First-principles data

Q: What does PET-OMAD-S (machine-learned potential) give for InC in Fm-3m?
A: The polycrystalline shear modulus in the Voigt-Reuss-Hill approximation is 81.95 GPa, the polycrystalline Young's modulus (Hill) is 208.5 GPa, the elastic stiffness c11 is 259.2 GPa, the elastic stiffness c12 is 99.40 GPa, the elastic stiffness c44 is 83.36 GPa and the ν_VRH is 0.272.

Task: estimate the PBEsol result for VBaO2S in Pmm2 (ferromagnetic (010) planes stacked antiferromagnetically).
Answer: volume per atom 16.6 Å^3/atom

Q: What does PBEsol give for tetragonal TiPbO3 (under uniaxial strain of +1.6% in the [110] direction, other dimensions fixed) (remark: doubtful)?
A: The conduction-band effective mass is 0.82 m_e.

Q: What does PBEsol give for NaCl-type SrS (+2% uniaxial strain parallel to [001])?
A: The lowest optical phonon frequency at Γ (imaginary shown as negative) is 151.8 1/cm.

Task: estimate the PBE0 result for 1T-HfS2 in P-3m1 (applied [1-100]–[0001] shear of +1.12%).
Answer: computed lowest direct band-gap energy E_dir 3.499 eV

Task: estimate the PBEsol result for Ti2N2O in Cmc2_1.
Answer: conduction-band effective mass 0.91 m_e

Task: estimate the SevenNet-0 (machine-learned potential) result for Ni2PdIrGe4 in Pm.
Answer: bulk modulus B 137 GPa

Task: estimate the PET-OMAD-S (machine-learned potential) result for Ta2N2PI in Pc.
Answer: volume per atom 19.2 Å^3/atom

Task: estimate the PBE result for alpha-AlLiO2 in R-3m (+0.8% uniaxial strain parallel to [1-100]).
Answer: lattice constant a 2.845 Å, c-axis length 14.35 Å, ρ 3.281 g cm⁻³, average nearest-neighbor distance 1.979 Å, minimum first-shell distance around Al 1.931 Å and maximum first-shell bond length around aluminum 1.944 Å
In the lab, unstrained AlLiO2 (α, NaHF2 type, R-3m) shows a = 2.801, c = 14.214 Å. In the lab, unstrained AlLiO2 (α, R-3m) shows a density of 3.4 g/cm³ (theoretical density).

Task: estimate the PBEsol result for CuMo in R-3m.
Answer: volume per atom 13.8 Å^3/atom

Q: What does PBEsol give for Sr2HfTiO6 in Amm2 (-0.8% biaxial strain in the (001) plane)?
A: The ΔE vs. the undeformed cell is 1.856 meV atom⁻¹ and the average of the two in-plane principal stresses (tension taken as positive) is -2.682 GPa.

Q: What does rev-vdW-DF2 give for PtZrSb2Br2 in Pm?
A: The DOS within ~0.2 eV of EF is 0.407 states/eV per atom.

Q: What does PBE give for TiHfO4 in R-3m?
A: The computed E_gap is 1.49 eV.
Experiment gives TiHfO4 (orthorhombic, Pbcn) an optical gap of 3.42 eV (film, annealed, indirect allowed transition, XPS Hf:Ti 0.38:0.62, optical absorption).

Task: estimate the rev-vdW-DF2 result for ReSeTe in P-6m2.
Answer: DOS within ~0.2 eV of EF 0.973 states/eV per atom

Task: estimate the GFN1-xTB (tight binding) result for SnSi3C2Ge2 in Cm (biaxially strained by +1% in the (001) plane, cell otherwise fixed) (remark: doubtful: the gap is so narrow that the bands may be crossed or inverted).
Answer: computed lowest direct band-gap energy E_dir 0.096 eV

Q: What does PBE+D3 give for GaInSSe in R3m ((0001) biaxial strain, ε = +0.8%)?
A: The ΔE vs. the undeformed cell is 1.038 meV atom⁻¹ and the average of the two in-plane principal stresses (tension taken as positive) is 0.792 GPa.

Q: What does GFN1-xTB (tight binding) give for Ga4PAs2Sb in R3m (remark: without LO-TO splitting)?
A: The highest phonon wavenumber at q = 0 (without LO–TO splitting) is 309 1/cm.

Q: What does PBEsol give for LaSbIn2O6 in P-3m1 (at 1.5 GPa)?
A: The lattice constant a is 3.731 Å, the c-axis length is 12.33 Å, the ρ is 6.551 g cm⁻³, the average nearest-neighbor distance is 2.160 Å, the minimum first-shell distance around In is 2.090 Å and the maximum first-shell bond length around indium is 2.154 Å.

Q: What does r²SCAN give for Pt4Mn3SrO12 in Im-3?
A: The magnetic moment is 0.25 Bohr magnetons per atom.

Task: estimate the PBEsol result for Sn3Zn2O8 in C2/m.
Answer: formation enthalpy -1.60 eV per atom

Q: What does r2SCAN+rVV10 give for TiS2 in P-3m1 (-2.4% biaxial strain in the (0001) plane)?
A: The computed E_gap is 0.00 eV.
In experiments on unstrained TiS2 (CdI2 type, P-3m1), the band gap is 0.3 eV (single crystal).

Q: What does r2SCAN+rVV10 give for PtZrS4 in C2/m ((100) biaxial strain, ε = +1.5%)?
A: The computed lowest direct band-gap energy E_dir is 0.917 eV.

Q: What does HSE06@PBE give for a freestanding sheet of InSe (uniaxially strained in-plane by +1.6%, normal to a shortest lattice vector)?
A: The CBM depth below vacuum is 4.43 eV.

Q: What does SevenNet-l3i5 (machine-learned potential) give for Nb3Ta2N5 in C2/m (remark: without LO-TO splitting)?
A: The highest phonon wavenumber at q = 0 (without LO–TO splitting) is 539 1/cm.